DFT results

Q: What does a mean-field microkinetic model on r2SCAN+rVV10//rev-vdW-DF2 (worse than guessing on published processes) give for thermal ALD of CoSi on Co/Si-terminated CoSi(100) from Co(Me-amd)2, then SiHCl3, then H2 (doses: 10 Pa for 2 s then 100 Pa for 10 s then 100 Pa for 10 s, with 5 s purges, Me-amd: N,N'-dimethylacetamidinate) (remark: this model missed its lab check; growth from the precursor alone may be false; the precursor already loosens a ligand as it lands; the model has no sink for the precursor's carbon, so any that stays limits growth; the precursor may be bound too weakly, as this method favours another spin; the slab's lower magnetic state isn't used; self-limited growth, off the film's composition, with solid C favoured; not yet steady)?
A: The net Co gain per ALD cycle at a substrate temperature of 100 °C is 0.33 atoms/nm² and the net Si gain per ALD cycle at a substrate temperature of 100 °C is 0.083 atoms/nm².

Q: What does DD-PBE0 on HSE06 geometries give for Ti incorporated on the Si sublattice in β-silicon nitride (charge -1, spin 1/2, about Cs symmetry, nucleus: Ti with 4 N at 1.93 to 1.99 Å, part of the defect and with the most spin)?
A: The net unpaired spin inside the atomic Voronoi polyhedron is 0.842 electrons.

Q: What does r2SCAN+rVV10 give for the 4-cation-layer free-standing (0001) slab of hexagonal wurtzite ZnO (P63mc) (2×2 cell, with 2 × (OH⁻ added on the positive face and H⁺ added on the negative face) per 36 Å² cell) (remark: not checked against measurements; sensitive to the arrangement of H; the k-mesh can miss a band edge)?
A: The electron affinity from the bulk CBM at the positive polar surface is 3.03 eV and the bulk-referenced electron affinity (negative polarization face) is 3.76 eV.

Task: estimate the ωB97M-V//ωB97X-D3(BJ) result for the gas-phase dissociative ionization e⁻ + AuCl(PMe3) → AuCl + PMe3⁺ + 2 e⁻ (remark: not checked against measurements).
Answer: thermochemical threshold E_th(0 K) 10.77 eV

Q: What does HSE06 on r2SCAN geometries give for a Ga atom (bonded to 4 O; to 5 O without the defect; 2.14 Å from the defect) at an O vacancy (charge +2; the missing O was bonded to 3 Ga; nearest metals Ga at 2.1 Å, Ga at 2.6 Å, Ga at 2.7 Å, Ga at 3.1 Å and Ga at 3.4 Å) in a-In-Ga-O (cation ratio In:Ga = 1:5) (remark: such values missed their lab check; a learned potential made the glass; includes a lasting rearrangement of the glass)?
A: The ⁷¹Ga NMR quadrupolar coupling parameter C_Q is -22.9 MHz.

Task: estimate the r2SCAN+rVV10 result for a freestanding (111)-oriented cubic Fm-3m ZrO2 thin film with a thickness of 5 cation layers (in-plane lattice relaxed, with areas as cut, bare, held to its symmetry) (remark: not checked against measurements; keeps its phase only while its symmetry is held; the k-mesh can miss a band edge).
Answer: ionisation potential averaged over the two faces 7.44 eV, mean electron affinity of the two faces 3.32 eV and computed VBM–CBM gap (counting any surface states) 4.12 eV

Q: What does ωB97X-D3(BJ) give for gaseous OsOF4⁺ (doublet, cation of: tetrafluorooxoosmium)?
A: The zero-point energy is 0.384 eV, the lowest harmonic vibrational frequency is 101 cm⁻¹ and the highest harmonic vibrational frequency is 1202 cm⁻¹.

Q: What does r2SCAN meta-GGA give for diffusion of the B interstitial or interstitialcy along the Σ9 (221)[1-10] symmetric tilt grain boundary in diamond-cubic Si (charge 0) (remark: not checked against measurements)?
A: The migration barrier E_m, [1-10] direction is 1.07 eV, the migration barrier E_m, [11-4] direction is 1.29 eV, the excess migration barrier over bulk for the easiest direction is 0.81 eV and the migration barrier in the easiest direction minus the bulk's, plus the segregation energy is -0.22 eV.

Task: estimate the r2SCAN+rVV10 result for the band of the antisymmetric Hf-Cl stretch of Cl bonded to Hf (one mode per cell) at the reacting site before the step O-H* + O-HfCl3* → (O)2HfCl2* + HCl (earlier: HfCl4 binds at O-H and loses Cl as HCl) on a-SiO2 (4.1 OH/nm²) (1.5 nm² cell) (remark: not checked against measurements; one small patch, and a learned potential made the glass; less sure, as it couples to atoms that were held).
Answer: IR band intensity per simulation cell (electric field along the surface normal) 2.4 km/mol

Q: What does rev-vdW-DF2 give for CH3-covered Ru/Si-terminated RuSi(110) in the CsCl structure (0.97 nm² cell)?
A: The work function at a coverage of 1.0 per nm² is 5.09 eV, the mean net charge per adsorbate from Bader analysis, coverage 1.0 per nm² is -0.22 e, the work function at a coverage of 4.1 per nm² is 4.88 eV, the mean net charge per adsorbate from Bader analysis, coverage 4.1 per nm² is -0.22 e, the work function at a coverage of 6.2 per nm² is 4.92 eV and the mean net charge per adsorbate from Bader analysis, coverage 6.2 per nm² is -0.22 e.

Q: What does ωB97X-D3(BJ) give for the gas-phase silylation NbI5 + SiH4 → Nb(SiH3)I4 + HI?
A: The entropy of reaction at 298 K and 1 bar is 15.7 J/(mol K) and the zero-point vibrational energy contribution to the heat of reaction is -2.5 kJ mol⁻¹.

Q: What does ωB97M-V/C-PCM//B3LYP-D4 give for the aqueous cleavage of the Si-N bond of Si(NH2)2F-NHSiH3 (a cluster model of silicon nitride) by water (1 further explicit water, in pure water, associative path) (remark: this method missed its lab check)?
A: The Gibbs free energy change from the separated reactants to the product complex at 25 °C is -53.4 kJ mol⁻¹.